First-principles data

Calculations on infinite-layer CaFeO2 (space group P4/mmm) with DFT (r2SCAN) yield a net spin moment of 0.9 μB/atom.

Calculations on Mg2ZnCo2O5 (space group Imm2) with HISS yield a net spin moment of 0.6 μB/atom.